Calculated properties

When a 3-layer stack of MoSi2N4 in AbBcBbA BaAcAaB AbBcBbA stacking (stacking notation starts at the bottom, capitals mark anions) is calculated with optB86b-vdW (remark: not checked against measurements), the lattice constant set equal to that of the freestanding monolayer is 2.903 Å, the interlayer E_bind (per interface) is 29.38 meV/Å², the Δφ (electrostatic potential in vacuum, above minus below) is 0.0 mV and the perpendicular 2D polarization P⊥ (positive from bottom to top) is 0.000 pC/m.
We ran r²SCAN + SOC + Boltzmann transport with a constant relaxation time on BaAl2Ge2 in I4/mmm (r2SCAN structure) (remark: the same calculation in r2SCAN missed its lab check on Hall coefficients for a constant mean free path) and found that its ordinary Hall coefficient for B ∥ a and ωcτ ≪ 1 at 295 K (RH < 0 for electrons) is 3.42 ×10⁻¹⁰ m³/C, its 295 K low-field ordinary Hall coefficient (B along c, electrons negative, holes positive) is 0.061 ×10⁻¹⁰ m³/C and its orientationally averaged weak-field ordinary Hall coefficient at 295 K is 2.30 ×10⁻¹⁰ m³/C.
When the gas-phase reaction MoOI2 → MoI2 + O is calculated with r²SCAN-D4//PBE0-D3(BJ) (remark: not checked against measurements), the enthalpy of reaction at 298 K is 651.3 kJ mol⁻¹.
We ran r²SCAN ΔSCF on aluminum-site vanadium in AlN (charge +2, atom: N with 1 V at 1.83 Å and 3 Al at 1.98 Å, 1.8 Å from the defect) (remark: such values missed their lab check) and found that its N 1s core-level shift (CLS) referenced to the ideal bulk crystal is 1.87 eV, its N 1s initial-state CLS vs. defect-free bulk is 2.44 eV and its final-state contribution to the N 1s core-level shift relative to the perfect crystal is -0.57 eV.
We ran TASK on r²SCAN geometries on bulk InP (F-43m) in which 3.7% of the phosphorus sites are occupied by tellurium (impurity density 7.3×10²⁰ cm⁻³) (periodic impurity array (q = 0), undoped r2SCAN+rVV10 latt. params., w/o SOC) (remark: not checked against measurements) and found that its EF relative to the CB edge (undoped host, rigid bands, equal number of added electrons) is 0.762 eV and its g(EF) of the undoped host in the rigid-band model at equal electron concentration is 4.3e+21 per eV per cm³.
When F adatom on a bare InAs(110) slab (θ = 0.64 nm⁻²) is calculated with r²SCAN+rVV10 (remark: a self-trapped state could be lower; the gap nearly closes, so it's sensitive to the cell and method), the net charge of the adsorbed species by Bader partitioning is -0.85 e, the ΔE_vac on adsorption is 0.11 eV and the absolute Hirshfeld spin moment of the adsorbate is 0.00 μ_B.
We ran ωB97X-D3(BJ) on the homogeneous gas reaction in which RhCl(CO) oxidatively adds CH3OH to afford RhH(CH3O)Cl(CO) and found that its oxygen–hydrogen distance across the broken bond in the product is 2.66 Å, its BO_Mayer(O–H) of the broken bond in the product is 0.00, its Rh-O distance in the product (new bond) is 1.97 Å, its BO_Mayer(Rh–O) of the new bond in the product is 0.69, its Rh-H distance in the product (new bond) is 1.49 Å and its BO_Mayer(Rh–H) of the new bond in the product is 0.93.
We ran rev-vdW-DF2 on SiHBr adsorbed on Si-terminated TiSi2(111) (Strukturbericht C54) and found that its nearest surface Ti distance from adsorbate Si is 2.53 Å, its shortest Si(adsorbate)–Si(surface) bond length is 2.53 Å, its r(Si–H) within the adsorbate is 1.50 Å and its r(Si–Br) within the adsorbate is 2.27 Å.
When dissociative ionization of gaseous MoO2(NH2) to MoO2⁺ + NH2 + 2e⁻ by electron impact is calculated with PBE0-D3(BJ)//ωB97X-D3(BJ) (remark: not checked against measurements), the thermochemical threshold at 0 K is 12.81 eV.
When a neutral Sb atom on Si's site in H-covered Si(001)-2×1, strained by −1.5% in its plane (2.29 nm² cell) is calculated with rev-vdW-DF2//r²SCAN+rVV10 (remark: r2SCAN+rVV10 missed its lab check; a state is metallic, and so sensitive to the k-mesh), the segregation energy from the ninth atomic layer to the sixth atomic layer (negative if favourable) is -0.01 eV and the segregation energy from the ninth atomic layer to the top atomic layer, with that site's H gone to the gas as ½ H2 (negative if favourable) is -1.27 eV.
We ran ωB97M-V//r²SCAN+rVV10 on the reaction OH* + PhPO3H2 → C6H6O3P* + H2O (PhPO3H2 = phenylphosphonic acid) on amorphous SiO2 film surface with an areal OH density of 4.1/nm² (cell footprint 1.45 nm²) (remark: not checked against measurements; one patch of a glass that a learned potential made; the slab has a lower form) and found that its reaction energy to the adsorbed products, relative to the separated reactants is -1.34 eV, its reaction energy from the separated reactants to the separated products is -0.68 eV, its ΔE, separated reactants → separated products, annealed surface is -0.96 eV and its by-product desorption energy is 0.66 eV.
When a Mg(Ge) center in α-GeSe in Pnma, No. 62 is calculated with r²SCAN+rVV10 with HSE06 band edges (remark: a charge may not be stable; a further charge may be stable), the lowest stable net charge is -2 e.
When an In atom (neighbours O at 2.09, 2.15, 2.17, 2.19, 2.20 and 2.49 Å; nearest metal In at 3.25 Å; 2.77 Å from the defect) at interstitial H (charge +1; as a hydroxyl; nearest metals In at 2.6 Å, Zn at 2.7 Å, In at 2.8 Å, Ga at 3.0 Å and In at 3.1 Å) in a-InGaZnO4 (low density, 5.53 g/cc) is calculated with LAK on r²SCAN geometries (remark: such values missed their lab check, which had only other elements; a learned potential made the glass; the sign means little, as η is near 1), the ¹¹⁵In quadrupolar coupling constant C_Q is 197 MHz and the quadrupolar asymmetry is 0.99.
When gaseous Si(NMe2)3(OiPr) (name: tris(dimethylamino)(isopropoxy)silane) is calculated with binary-encounter-Bethe (BEB) theory on Hartree-Fock orbitals with an ωB97M-V threshold (remark: not checked against measurements), the σ_ion (total, electron impact, 50 eV) is 32.1 Å², the σ_ion (total, electron impact, 70 eV) is 34.6 Å², the σ_ion (total, electron impact, 100 eV) is 34.0 Å², the σ_ion (total, electron impact, 200 eV) is 27.3 Å², the σ_ion (total, electron impact, 500 eV) is 16.1 Å² and the σ_ion (total, electron impact, 1000 eV) is 9.81 Å².
When the gas-phase reaction GaEt → Ga + Et is calculated with r²SCAN-D4//PBE0-D3(BJ) (remark: not checked against measurements), the bond dissociation energy at 298 K (as an enthalpy) is 215.8 kJ mol⁻¹.
When an Au(i) center in TiAlN2 in I4_1/amd, No. 141 (chemically ordered alloy) is calculated with RPBE on r²SCAN geometries (remark: not checked against measurements), the solution energy of Au relative to bulk Au is 11.13 eV.
When the ionizing collision of an electron with a free CdS molecule yielding Cd + S⁺ + 2e is calculated with B2GP-PLYP-D3(BJ)//ωB97X-D3(BJ) (remark: not checked against measurements), the thermochemical threshold at 0 K is 11.25 eV.
When the gas-phase reaction RhH2F⁻ → RhH2 + F⁻ is calculated with ωB97M-V//ωB97X-D3(BJ) (remark: not checked against measurements), the dissociation energy at 0 K is 2.51 eV.
We ran r²SCAN+rVV10 on SiMe3Cl adsorbed on bare Si0.5Ge0.5(100), with buckled dimers (p(2×2)) (undissociated, 0.82 molecules/nm²) (remark: one random arrangement of the alloy; at best metastable, as a reacted form is lower in r2SCAN+rVV10) and found that its net charge of the adsorbed species by Bader partitioning is 0.02 e and its ΔE_vac on adsorption is -1.07 eV.
We ran B3LYP-D4/C-PCM on the aqueous Zr–O cleavage intermediate of Zr(OH)2F-OZr(OH)3 (cluster model for ZrO2) with HF as the attacking reagent (3 further explicit waters, etchant at 1 mol/L, a path on which the metal first binds the new group; at this point: with the bond whole and a new group other than water on the metal) and found that its interatomic distance r(Zr-O) for the bond to the departing group is 2.527 Å.
We ran transition-state theory with Eckart tunneling on PBE0-D3(BJ)//ωB97X-D3(BJ) on the gas-phase ligand exchange Ru(CH3)Cp(CO)2 + AlH3 → RuHCp(CO)2 + AlH2(CH3) (remark: not checked against measurements) and found that its log₁₀ of the rate coefficient in cm³ molecule⁻¹ s⁻¹ at 100 °C in the high-pressure limit is -24.5, its log₁₀ of the rate coefficient in cm³ molecule⁻¹ s⁻¹ at 200 °C in the high-pressure limit is -22.2, its log₁₀ of the rate coefficient in cm³ molecule⁻¹ s⁻¹ at 300 °C in the high-pressure limit is -20.7 and its log₁₀ of the rate coefficient in cm³ molecule⁻¹ s⁻¹ at 400 °C in the high-pressure limit is -19.5.
We ran r²SCAN-D4//ωB97X-D3(BJ) on gaseous Rh(CO)3(NO) (name: tricarbonyl(nitrosyl)rhodium) (remark: not checked against measurements) and found that its ionization energy (adiabatic) is 8.21 eV, its vertical electron affinity EA_v is 0.54 eV and its vertical detachment energy of the anion is 2.23 eV.
We ran scalar-relativistic r²SCAN on an isolated neutral Se–Zr atom pair (lowest electronic state located, positive if the negative end points away from Zr) and found that its dipole moment at a separation of 2.2 Å is 4.90 D.
We ran r²SCAN-D4//ωB97X-D3(BJ) on the gas-phase dissociative ionization e⁻ + ZnH(NEtMe) → Zn(NEtMe)⁺ + H + 2 e⁻ (remark: not checked against measurements) and found that its thermochemical threshold at 0 K is 10.49 eV.
When the gas-phase dissociative ionization e⁻ + HNEtMe → C2H5⁺ + NHMe + 2 e⁻ (parent molecule: ethylmethylamine) is calculated with ωB97M-V//ωB97X-D3(BJ), the thermochemical threshold at 0 K is 11.43 eV.
When a single Ni adatom on graphene is calculated with transition-state theory on PBEsol with r²SCAN+rVV10's prefactor (remark: the same calculation in r2SCAN+rVV10 missed its lab check on barriers), the hop frequency per pathway in the easiest direction at 25 °C is 2.2e+06 s⁻¹, the hop frequency per pathway in the easiest direction at 100 °C is 4e+07 s⁻¹, the hop frequency per pathway in the easiest direction at 250 °C is 1.1e+09 s⁻¹ and the hop frequency per pathway in the easiest direction at 400 °C is 6.7e+09 s⁻¹.
When MoF2* dissociation to MoF* and F* on the Mo/N termination of β-Mo2N(001) is calculated with r²SCAN+rVV10//rev-vdW-DF2 (remark: this method puts whole depositions too far uphill), the surface reaction energy ΔE, each adsorbate in its own cell is 0.34 eV.
We ran HISS on a Sc(Si) center in Si (net spin moment: 1 μB for charge 0, 0 μB for charge -1) (remark: other motions may carry the capture; such barriers missed their lab check, and real ones can be far lower) and found that its Marcus electron-capture barrier, q = 0 is 0.48 eV.
We ran r²SCAN+rVV10 on a vacuum-separated Hf0.5Zr0.5O2 (112) slab containing 8 cation planes and constructed from the tetragonal structure (space group P42/nmc) (indices defined for lattice constants 3.6, 3.6, 5.2 Å, hafnium and zirconium occupying alternate planes, double-sided adsorption with 1 HF per side in a 37 Å² cell) (remark: not checked against measurements; it may have no barrier to the lower form; sensitive to the arrangement of H; only metastable) and found that its d_7,8 (cation layers numbered from the higher-E_vac surface) is 1.662 Å.
When the gas-phase dissociative ionization e⁻ + ZnMe(NC4H8) → Zn(NC4H8) + CH3⁺ + 2 e⁻ (ligand: pyrrolidino) is calculated with B2GP-PLYP-D3(BJ)//ωB97X-D3(BJ) (remark: not checked against measurements), the thermochemical threshold at 0 K is 12.93 eV.
We ran LAK on r²SCAN geometries on an O atom (bonded to 1 Ga and 3 Zn; to 1 Ga and 2 Zn without the defect; 3.38 Å from the defect) at an O vacancy (charge 0; the missing O was bonded to 1 Ga and 3 Zn; nearest metals Ga at 1.6 Å, Zn at 1.8 Å, Zn at 2.5 Å, Zn at 2.7 Å and Ga at 3.6 Å) in amorphous Ga-Zn oxide (Ga:Zn = 1:1) (remark: such values missed their lab check; a learned potential made the glass) and found that its oxygen-17 quadrupolar coupling C_Q is 2.52 MHz.
We ran ωB97M-V//ωB97X-D3(BJ) on the gas-phase ion-pair formation e⁻ + Hf(tBu)Cl3 → Hf(tBu)Cl2⁺ (rearranged) + Cl⁻ + e⁻ (remark: not checked against measurements) and found that its thermochemical threshold at 0 K is 8.33 eV.